DFT results

Q: What does r2SCAN give for Pt2 Ru1 V1 [P4/mmm, No. 123]?
A: The density of states at the Fermi level with spin-orbit coupling is 0.69 per eV per atom and the cohesive energy with SOC is 5.69 eV per atom.